a suspended 4-cation-layer-thick TiO2 membrane cut parallel to the (101) plane of anatase (I41/amd) (2×1 surface cell, 39 Å², top and bottom faces each with 1 substitutions of 2 Cl for one O) was studied in r²SCAN+rVV10 (remark: not checked against measurements), where its average nearest-neighbour bond length in cation plane 1 counted inwards from the surface (mean of upper and lower faces) equals 1.964 angstrom and its average nearest-neighbour bond length in cation plane 2 counted inwards from the surface (mean of upper and lower faces) equals 1.942 angstrom.